Calculated properties

With r2SCAN+U, we obtain for ScWMoO6 [P-31c, #163] an elastic modulus c11 of 358 GPa, an elastic modulus c12 of 161 GPa, an elastic modulus c13 of 126 GPa, an elastic modulus c33 of 203 GPa, an elastic modulus c44 of 117 GPa and an elastic modulus c15 of 19.9 GPa.
With r2SCAN, we obtain for Na2S2O8 [P-1, #2] an elastic modulus c24 of 1.5 GPa, an elastic modulus c25 of -1.5 GPa, an elastic modulus c26 of 9.9 GPa, an elastic modulus c34 of 3.9 GPa, an elastic modulus c35 of -0.2 GPa and an elastic modulus c36 of -7.2 GPa.